Simulation summary

Crystal	Space group	System	Method	Margin from the conduction edge up to the lowest empty d level by G0W0 from r2SCAN [eV]
AgF6Sn	P-1, triclinic	start: r²SCAN	spin-polarised G0W0 from r2SCAN	0.00